Crystal & Space group & Case & Functional & Remark & Result \\
\hline
tetragonal P42/nmc ZrO$_2$ with Zn substituting 3.12% of the cation sites and charge-compensating vacancies on 1.56% of the O sites & - & polar-phase (001) in-plane lattice, ε$_∥$ = 0%, this phase in its lowest-energy epitaxial orientation, single quasirandom Zr$_{31}$ZnO$_{63}$ supercell & r2SCAN+rVV10 & - & average Bader charge per Zn atom 1.35 e; average Bader charge per Zr atom 2.69 e; average Bader charge per O atom -1.35 e \\
Li + Zr system (two neutral atoms in free space) & - & lowest electronic state found, unrestricted calculation & scalar-relativistic CCSD(T) & unlike r2SCAN's & net unpaired electron count at an internuclear distance of 0.35 Å 1; net unpaired electron count at an internuclear distance of 1.6 Å 1; net unpaired electron count at an internuclear distance of 1.8 Å 1; net unpaired electron count at an internuclear distance of 2 Å 3 \\
gaseous FeO(OH)2 & - & name: dihydroxooxoiron & PBE0-D3(BJ)//ωB97X-D3(BJ) & not checked against measurements; the double hybrid and the other functionals disagree & EA_ad 2.59 eV \\
BCl on Mo(321) & - & - & rev-vdW-DF2 & some starts fell apart, so it may be short-lived & net adsorbate charge (Bader partitioning of the electron density) -0.87 e; work function shift on adsorption at 1 adsorbate per 1.11 nm² 0.02 eV; top harmonic vibrational frequency of the adsorbed species 583 cm-1 \\
antipolar orthorhombic (Pbca) HfO2 with Ca on 3.12% of the cation sites and compensating vacancies on 1.56% of the O sites & - & clamped to the polar phase's (001) plane at +1% biaxial strain, in its own lowest orientation, one quasi-random Hf31CaO63 cell & HSE06 on r2SCAN+rVV10 geometries & not checked against measurements & theoretical energy gap (counting any defect levels) 5.5 eV \\
gaseous trifluoroacetylacetone (enol) (Htfac) & - & F atom (bonded to C; one of 3 alike), free gas-phase molecule & RPBE ΔSCF on r2SCAN+rVV10 geometries & - & F 1s BE (vs. E$_{vac}$, one-point calibration to experiment) 693.73 eV; F 1s core-electron binding energy shift (ΔCEBE) relative to F bound to H in an isolated HF molecule -0.58 eV \\
fluorinated monoclinic HfO2(001), with 7.6 bridging F per nm² & - & surface Hf atom (bonded to 4 O and 2 F, and to O of the adsorbate; 0.9 Å below the adsorbate-free surface's top heavy atom) beside intact adsorbed MoO2Cl2, coverage 0.95 per nm² & PBEsol ΔSCF on r2SCAN+rVV10 geometries & its lab check passed, but had no case like this; one of several forms of this termination; the surface is metastable, as it has a lower form; partly dissociated, with a bond stretched by over 18%; less sure for a transition metal in a compound & Hf 4f7/2 BE shift from the substrate signal 0.09 eV \\
bare Ru(0001) surface & - & reaction Ru(tmm)(CO)3 → Ru(tmm)(CO)2* + CO* (Ru(tmm)(CO)3 = tricarbonyl(trimethylenemethane)ruthenium) at a full inhibitor layer of hexanethiol (bound by HexSH → C6H13S* + ½ H2; 5.7 per nm²), 1.57 nm² supercell, gas pressure 10 Pa & transition-state theory on rev-vdW-DF2//r2SCAN+rVV10 & not checked against measurements; a higher saddle may lie on the way; a spectator ligand has slipped on or left its metal; the inhibitors move aside, over an unknown barrier; the product can fall back, so it assumes a further step that takes 1 s; with estimated vibrations & base-10 logarithm of the per-site net rate in s⁻¹ at 150 °C, assuming no competing reactions -33.6; base-10 logarithm of the per-site net rate in s⁻¹ at 250 °C, assuming no competing reactions -29.9; base-10 logarithm of the per-site net rate in s⁻¹ at 350 °C, assuming no competing reactions -27.4 \\
organosilicate glass (SiCOH) with one methyl group to three Si (modelled as Si30C10O55H30) & - & reaction Si-CH3 + HCl → Si-Cl + CH4 of one molecule with one Si-CH3 bond, lowest found in a search over such bonds & r2SCAN on r2SCAN+rVV10 geometries & barely checked against measurements; the glass is a bond-switching model; probably about 0.2 eV too low, to judge by coupled cluster on molecules & relative TS energy ΔE$_{TS}$ (w.r.t. the gas-phase reactant and guest-free glass) 1.70 eV \\
bare Cu2O(111) & - & Cl atom (in Cl3Hf; bonded to Hf, and to Cu of the surface; one of 2 alike) of the adsorbed product of the step HfCl4 → HfCl3* + Cl*, coverage 0.81 per nm² & r2SCAN ΔSCF on r2SCAN+rVV10 geometries & not checked against measurements; another termination may be more stable; the surface is metastable, as it has a lower form; the product may have lower forms; less sure, as electrons probably drifted into a level that the hole pulls down & Cl 2p3/2 core-electron binding energy shift (ΔCEBE) relative to Cl bound to Hf in an isolated HfCl$_4$ molecule -1.97 eV; final-state component ΔE$_{final}$ of the Cl 2p3/2 shift from Cl bonded to Hf in HfCl$_4$ gas -1.85 eV \\
SiO$_2$ (amorphous, Si:OH = 6:1, model formula Si$_{36}$O$_{75}$H$_6$) & - & one HF molecule, at rest in the deepest energy well of a single cell, centered 2.38 Å from the closest atom of the undisturbed matrix, with a closest contact of 1.56 Å between H and O & r2SCAN+rVV10 & the glass is a bond-switching model & maximum guest harmonic frequency in the frozen-host approximation 3090 cm-1; harmonic wavenumber ν̃ of the 2nd highest guest mode in a rigid glass matrix 990 cm-1; harmonic wavenumber ν̃ of the 3rd highest guest mode in a rigid glass matrix 800 cm-1; 4th highest harmonic normal-mode frequency of the gas species with the glass network fixed 240 cm-1; 5th highest harmonic normal-mode frequency of the gas species with the glass network fixed 170 cm-1; 6th highest harmonic normal-mode frequency of the gas species with the glass network fixed 80 cm-1 \\
gas-phase reaction Zr(nPr)Cl3 → ZrHCl3 + propene & - & - & r2SCAN-D4//PBE0-D3(BJ) & not checked against measurements; the saddle lies below the separated products & ΔH^‡(298 K), single step 104.8 kJ mol⁻¹ \\
dissociation of adsorbed H$_2$ into 2 H adatoms on Ir(111) with CH$_2$CHCH$_2$ preadsorbed at 1.9 nm⁻² & - & supercell area of 1.03 nm² & RPBE//rev-vdW-DF2 & the saddle is mainly another motion than the bond's breaking & activation energy from the adsorbed reactant 0.28 eV; reverse reaction barrier with respect to separately adsorbed products 0.92 eV; transition-state energy relative to the gas-phase reactant 0.30 eV \\
brookite TiO$_2$(001) (Pbca, free-standing slab, 6 cation layers) & - & indexed in a 9.2 × 5.4 × 5.1 Å basis, double-sided H$_2$O adsorption, 1 per side per 50 Å² cell & r2SCAN+rVV10 & not checked against measurements & average bond length of 2-fold coordinated surface O 1.84 Å; Bader partial charge averaged over surface oxygen atoms bridging 2 cations -1.11 e; average bond length of 3-fold coordinated surface O 1.97 Å; Bader partial charge averaged over surface oxygen atoms bridging 3 cations -1.18 e; average metal–OH bond length of surface μ_1-OH 1.79 Å; average Bader charge of surface OH bonded to 1 cation -0.52 e \\
the aqueous conversion of [In(C3H11N2)(OH)(H2O)4]³⁺ (octahedral, singlet, ligand bound by 1 amine N, protonated at amine N) to [In(C3H11N2)(OH)(H2O)5]³⁺ (pentagonal bipyramidal, singlet, ligand bound by 1 amine N, protonated at amine N) & - & balanced by liquid water; ligand, in any protonation state: 1,3-diaminopropane & r2SCAN-D4/SMD//B3LYP-D4 with no outer waters & not checked against measurements & standard Gibbs energy change at 25 °C 24.5 kJ mol⁻¹ \\
B-substituted wurtzite AlN (16.7% cation-site substitution) & - & (0001)-oriented film at 0% biaxial strain, single Al$_{40}$B$_8$N$_{48}$ special quasirandom structure, monodomain & DFT (PBEsol) & not checked against measurements & piezoelectric stress constant e33 1.37 C/m2; piezoelectric stress constant e31 -0.55 C/m2; piezoelectric stress constant e15 -0.22 C/m2; clamped-film piezoelectric coefficient e$_{31}$,f -0.97 C/m2 \\
(110) ZnF$_2$ with one additional ZnF$_2$ unit & - & reaction Zn(acac)2* → Zn(acac)2(g) at the added Zn atom (originally bonded to 5 F), 1.65 nm² supercell & HSE06-D3(BJ)//r2SCAN+rVV10 & not checked against measurements & etch product desorption energy 2.42 eV \\
amorphous SiO$_2$ with a surface OH density of 4.1 nm⁻² & - & band of the Hf-N stretch of N bonded to two C and Hf (mixed with the skeletal bend at N bonded to two C and Hf; the lower in wavenumber of 2 such; 2 modes per cell) at the reacting site before the step O-H* + O-Hf(NEtMe)3* → (O)2Hf(NEtMe)2* + HNEtMe (earlier: Hf(NEtMe)4 binds at O-H and loses NEtMe as HNEtMe), 1.5 nm² surface cell & DFT (PBEsol) & not checked against measurements; one small patch, and a learned potential made the glass & IR band intensity per simulation cell (electric field along the surface normal) 2.9 km/mol \\
the reaction Al(CH3)2* → Al(CH3)* + CH3* on Al-terminated Al3Ta(110) & - & - & harmonic transition-state theory on RPBE//rev-vdW-DF2 & no saddle was found on the path & 200 °C forward rate constant, log10(k/s⁻¹) 12.4; 300 °C forward rate constant, log10(k/s⁻¹) 12.7; 400 °C forward rate constant, log10(k/s⁻¹) 12.9; log10 of the reverse rate constant in s⁻¹ at 300 °C, per site at unit coverages 13.0 \\
(In, Ta)-codoped t-HfO$_2$ (P42/nmc) with dopants on 12.5% and 12.5% of cation sites, respectively & - & fully relaxed Hf$_{24}$In$_4$Ta$_4$O$_{64}$ supercell, one special quasi-random structure & r2SCAN+rVV10 & the tetragonal cell is distorted, and is tetragonal only on average & mean Z* of In 3.60 e; mean Z* of Hf 5.26 e; mean Z* of Ta 6.06 e; mean Z* of O -2.57 e \\
W & Im-3m & pure shear stress on the (110) plane in the [001] direction & DFT (r2SCAN) & - & modulus of rigidity at low strain 158 GPa \\
gaseous B(tBu)Cl & - & name: (tert-butyl)chloroboron & ωB97M-V//ωB97X-D3(BJ) & not checked against measurements & ionization energy (adiabatic) 6.26 eV \\
Ga$_2$O$_3$ (amorphous) & - & O atom (bonded to 3 Ga; 2.65 Å from the defect) at an O vacancy holding one H (charge -1; as H on metal; the missing O was bonded to 3 Ga; nearest metals Ga at 1.5 Å, Ga at 1.7 Å, Ga at 2.2 Å, Ga at 2.9 Å and Ga at 3.4 Å) & LAK on r2SCAN geometries & such values missed their lab check; a learned potential made the glass; metals trap two of the electrons, and in HSE06 such forms are almost never as stable as charge +1; includes a lasting rearrangement of the glass & ¹⁷O quadrupolar coupling constant C_Q 4.55 MHz \\
gas-phase protolysis Rh(acac)3 + HCl → Rh(acac)2Cl + Hacac & - & Hacac: acetylacetone (enol), acac: acetylacetonate & PW6B95-D3(BJ)//ωB97X-D3(BJ) & the same calculation in ωB97M-V missed its lab check on transition metals' reaction enthalpies & Δ$_r$H(298 K) 70.4 kJ mol⁻¹ \\